First-principles data

gas-phase dissociative ionization e⁻ + PhNHMe → Ph + NHMe⁺ (rearranged) + 2 e⁻, parent molecule: N-methylaniline
functional: B2GP-PLYP-D3(BJ)//ωB97X-D3(BJ)
remark: this method's mean absolute error is over its lab check's limit
thermochemical threshold energy at 0 K: 10.22 eV

MoCl5 adsorbed on Si-terminated hexagonal MoSi2(10-11)
functional: detailed balance with unit sticking on r²SCAN+rVV10//rev-vdW-DF2
remark: the same calculation in rev-vdW-DF2 missed its lab check on binding energies; the surface itself rearranges
log10 of the desorption rate constant in s⁻¹ (200 °C): -17.2
log10 of the desorption rate constant in s⁻¹ (300 °C): -10.9
log10 of the desorption rate constant in s⁻¹ (400 °C): -6.6

alpha-WB, crystal structure from r2SCAN
functional: LAK + Boltzmann transport with a constant mean free path
remark: not checked against measurements
transverse orbital magnetoresistance Δρ/ρ (averaged over three axes, with field times mean free path at 100 T nm): 1.1 %
transverse orbital magnetoresistance Δρ/ρ (averaged over three axes, with field times mean free path at 1000 T nm): 36 %
longitudinal orbital magnetoresistance Δρ/ρ (averaged over three axes, with field times mean free path at 100 T nm): 0.63 %
longitudinal orbital magnetoresistance Δρ/ρ (averaged over three axes, with field times mean free path at 1000 T nm): 20 %

H₂S on p(2×1)-O/Mo(110), 0.5 ML O in threefold hollows, molecularly adsorbed at 0.89 per nm²
functional: RPBE
remark: not checked against measurements; at best metastable, as a reacted form is lower in r2SCAN+rVV10
adsorption energy (negative if bound): -0.16 eV